r²SCAN gives a Ga atom (bonded to 5 O; to 4 O without the defect; 3.99 Å from the defect) at interstitial H (charge -1; as H on metal; nearest metals Ga at 1.5 Å, Ga at 2.2 Å, Ga at 2.7 Å, Ga at 2.8 Å and Ga at 2.9 Å) in amorphous Ga$_{2}$O$_{3}$ (a-Ga$_{2}$O$_{3}$) (remark: such values missed their lab check; a learned potential made the glass; usually not the lowest form at this charge) a quadrupole interaction constant C_Q of the ⁷¹Ga nucleus of -12.2 MHz and an EFG asymmetry parameter η of 0.71. HSE06 on r2SCAN geometries gives a Ga atom (neighbours O at 1.81, 1.82, 1.83 and 1.89 Å; nearest metal Ga at 3.14 Å; 2.42 Å from the defect) at interstitial H (charge +1; as a hydroxyl; nearest metals Ga at 2.4 Å, Ga at 2.4 Å, Ga at 2.8 Å, Ga at 3.0 Å and Ga at 3.1 Å) in amorphous gallium-zinc oxide (5:1 Ga:Zn) (remark: such values missed their lab check; a learned potential made the glass) a quadrupole interaction constant C_Q of the ⁷¹Ga nucleus of 15.4 MHz and an EFG asymmetry parameter η of 0.70. r²SCAN gives a Ga atom (bonded to 4 O; 3.18 Å from the defect) at an O vacancy (charge 0; the missing O was bonded to 1 In and 2 Ga; nearest metals In at 1.2 Å, Ga at 1.6 Å, Ga at 3.2 Å, Ga at 3.3 Å and Ga at 3.4 Å) in amorphous In-Ga-Zn oxide (In:Ga:Zn = 1:4:1) (remark: such values missed their lab check; a learned potential made the glass; includes a lasting rearrangement of the glass) a quadrupole interaction constant C_Q of the ⁷¹Ga nucleus of -17.4 MHz and an EFG asymmetry parameter η of 0.65. r²SCAN gives a Ga atom (bonded to 4 O; 2.81 Å from the defect) at interstitial H (charge +1; as a hydroxyl; nearest metals Ga at 2.5 Å, Ga at 2.6 Å, In at 2.8 Å, Ga at 2.8 Å and Ga at 2.8 Å) in amorphous indium-gallium oxide (1:5 In:Ga) (remark: such values missed their lab check; a learned potential made the glass; includes a lasting rearrangement of the glass) a quadrupole interaction constant C_Q of the ⁷¹Ga nucleus of 18.1 MHz and an EFG asymmetry parameter η of 0.78. r2SCAN with semicore states predicts that a Ga atom (bonded to 4 O at 1.82 to 1.87 Å) in amorphous indium-gallium oxide (1:2 In:Ga) (non-defective cell, melt-quench realization 4) (remark: such values missed their lab check; a learned potential made the glass) has a quadrupole interaction constant C_Q of the ⁷¹Ga nucleus of -21.2 MHz.